Calculated properties

Hf₃ZrO₈ (I-42m, #121), under biaxial strain of +2% in the (001) plane by DFT (r2SCAN) → strain along the (001) plane normal -0.787 %